Simulation summary

Q: What does r2SCAN give for triclinic Rb2Cu(H2P2O7)2·2H2O in P-1, #2?
A: The stiffness coefficient c45 is -0.4 GPa, the stiffness coefficient c46 is 0.7 GPa and the stiffness coefficient c56 is 0.7 GPa.

Q: What does r2SCAN give for monoclinic Mg8PdZn2 intermetallic in C2/m, #12?
A: The stiffness coefficient c44 is 42.1 GPa, the stiffness coefficient c55 is 19.8 GPa, the stiffness coefficient c66 is 29.3 GPa, the stiffness coefficient c15 is -9.4 GPa, the stiffness coefficient c25 is -0.9 GPa and the stiffness coefficient c35 is 8.5 GPa.

Task: estimate the r2SCAN+rVV10 result for V2TeSe3 in Pm.
Answer: stiffness coefficient c44 16.3 GPa, stiffness coefficient c55 12.2 GPa, stiffness coefficient c66 47.9 GPa, stiffness coefficient c15 4.0 GPa, stiffness coefficient c25 -5.6 GPa and stiffness coefficient c35 -1.2 GPa

Q: What does r2SCAN give for orthorhombic ordered MnGa0.5Al0.5 in Pmmm, #47?
A: The stiffness coefficient c44 is 103 GPa, the stiffness coefficient c55 is 71.3 GPa and the stiffness coefficient c66 is 105 GPa.

Q: What does r2SCAN give for monoclinic TiAs2O7 (titanium pyroarsenate) in P2_1/c, #14?
A: The stiffness coefficient c11 is 92.5 GPa, the stiffness coefficient c12 is 25.1 GPa, the stiffness coefficient c13 is -17.1 GPa, the stiffness coefficient c22 is 65.5 GPa, the stiffness coefficient c23 is 10.7 GPa and the stiffness coefficient c33 is 88.8 GPa.

Task: estimate the r2SCAN result for Ni7Sn3 in C2/m.
Answer: stiffness coefficient c11 232 GPa, stiffness coefficient c12 149 GPa, stiffness coefficient c13 117 GPa, stiffness coefficient c22 239 GPa, stiffness coefficient c23 134 GPa and stiffness coefficient c33 267 GPa

Task: estimate the r2SCAN result for ScZrSn in P4/nmm.
Answer: stiffness coefficient c11 108 GPa, stiffness coefficient c12 83.4 GPa, stiffness coefficient c13 49.3 GPa, stiffness coefficient c33 176 GPa, stiffness coefficient c44 40.8 GPa and stiffness coefficient c66 51.0 GPa

Task: estimate the r2SCAN+rVV10 result for triclinic C18H13Br in P-1, #2.
Answer: stiffness coefficient c44 5.2 GPa, stiffness coefficient c55 4.9 GPa, stiffness coefficient c66 3.4 GPa, stiffness coefficient c14 -0.2 GPa, stiffness coefficient c15 -0.3 GPa and stiffness coefficient c16 0.3 GPa

Task: estimate the r2SCAN+rVV10 result for Ba6RhPd in C2/m.
Answer: stiffness coefficient c46 -1.1 GPa

Task: estimate the r2SCAN+U result for triclinic calcium scandium molybdenum oxide (CaSc2MoO6) in P1, #1.
Answer: stiffness coefficient c24 4.6 GPa, stiffness coefficient c25 -4.5 GPa, stiffness coefficient c26 -4.6 GPa, stiffness coefficient c34 -4.4 GPa, stiffness coefficient c35 -1.2 GPa and stiffness coefficient c36 1.1 GPa

Task: estimate the r2SCAN+U result for neodymium orthoferrite perovskite.
Answer: stiffness coefficient c44 95.4 GPa, stiffness coefficient c55 81.0 GPa and stiffness coefficient c66 111 GPa

Task: estimate the r2SCAN+rVV10 result for orthorhombic barium bismuth iron selenide (Ba2BiFeSe5) in Pnma, #62.
Answer: stiffness coefficient c11 68.4 GPa, stiffness coefficient c12 19.6 GPa, stiffness coefficient c13 15.9 GPa, stiffness coefficient c22 61.3 GPa, stiffness coefficient c23 32.2 GPa and stiffness coefficient c33 40.3 GPa

Task: estimate the r2SCAN+U+rVV10 result for monoclinic manganese platinum chloride (MnPtCl6) in C2, #5.
Answer: stiffness coefficient c44 4.5 GPa, stiffness coefficient c55 7.0 GPa, stiffness coefficient c66 14.6 GPa, stiffness coefficient c15 -0.1 GPa, stiffness coefficient c25 -0.3 GPa and stiffness coefficient c35 -0.8 GPa

Task: estimate the r2SCAN+rVV10 result for monoclinic strontium calcium tin telluride (SrCa2SnTe4) in P2/m, #10.
Answer: stiffness coefficient c44 35.4 GPa, stiffness coefficient c55 35.1 GPa, stiffness coefficient c66 25.1 GPa, stiffness coefficient c15 -12.7 GPa, stiffness coefficient c25 12.6 GPa and stiffness coefficient c35 0.4 GPa

Q: What does r2SCAN give for triclinic ordered YSe1.75S0.25 in P1, #1?
A: The stiffness coefficient c45 is -0.6 GPa, the stiffness coefficient c46 is 0.1 GPa and the stiffness coefficient c56 is 1.3 GPa.

Task: estimate the r2SCAN+U result for monoclinic Fe2O12S4Sr in P2/m, #10.
Answer: stiffness coefficient c44 29.9 GPa, stiffness coefficient c55 36.0 GPa, stiffness coefficient c66 27.8 GPa, stiffness coefficient c15 -17.8 GPa, stiffness coefficient c25 0.8 GPa and stiffness coefficient c35 13.4 GPa

Q: What does r2SCAN give for Hf2CuZn3 in Pmm2?
A: The stiffness coefficient c11 is 164 GPa, the stiffness coefficient c12 is 94.2 GPa, the stiffness coefficient c13 is 91.7 GPa, the stiffness coefficient c22 is 236 GPa, the stiffness coefficient c23 is 68.0 GPa and the stiffness coefficient c33 is 238 GPa.

Q: What does r2SCAN+rVV10 give for C24H20Mn3N10O10 in P-1?
A: The stiffness coefficient c11 is 23.7 GPa, the stiffness coefficient c12 is 10.0 GPa, the stiffness coefficient c13 is 14.7 GPa, the stiffness coefficient c22 is 39.0 GPa, the stiffness coefficient c23 is 15.2 GPa and the stiffness coefficient c33 is 59.4 GPa.

Task: estimate the r2SCAN result for cubic Ca2PdPt intermetallic in Fm-3m, #225.
Answer: stiffness coefficient c11 95.4 GPa, stiffness coefficient c12 59.3 GPa and stiffness coefficient c44 34.1 GPa

Task: estimate the r2SCAN result for orthorhombic strontium gold oxide (Sr2AuO3) in Immm, #71.
Answer: stiffness coefficient c11 129 GPa, stiffness coefficient c12 22.4 GPa, stiffness coefficient c13 50.8 GPa, stiffness coefficient c22 217 GPa, stiffness coefficient c23 95.5 GPa and stiffness coefficient c33 263 GPa

Task: estimate the r2SCAN+rVV10 result for triclinic titanium telluride (Ti3Te5) in P-1, #2.
Answer: stiffness coefficient c11 91.4 GPa, stiffness coefficient c12 26.4 GPa, stiffness coefficient c13 25.3 GPa, stiffness coefficient c22 88.4 GPa, stiffness coefficient c23 19.8 GPa and stiffness coefficient c33 96.9 GPa

Task: estimate the r2SCAN result for SrRh4P3 in P4/mmm.
Answer: stiffness coefficient c11 268 GPa, stiffness coefficient c12 139 GPa, stiffness coefficient c13 68.8 GPa, stiffness coefficient c33 132 GPa, stiffness coefficient c44 42.2 GPa and stiffness coefficient c66 142 GPa

Q: What does r2SCAN give for monoclinic Hf3Zr2Ni2 intermetallic in C2/m, #12?
A: The stiffness coefficient c44 is 41.5 GPa, the stiffness coefficient c55 is 36.6 GPa, the stiffness coefficient c66 is 45.2 GPa, the stiffness coefficient c15 is 1.3 GPa, the stiffness coefficient c25 is -3.1 GPa and the stiffness coefficient c35 is -7.9 GPa.

Q: What does r2SCAN give for monoclinic O9RhSe3 in Cc, #9?
A: The stiffness coefficient c11 is 82.9 GPa, the stiffness coefficient c12 is 42.2 GPa, the stiffness coefficient c13 is 43.5 GPa, the stiffness coefficient c22 is 97.1 GPa, the stiffness coefficient c23 is 38.2 GPa and the stiffness coefficient c33 is 67.1 GPa.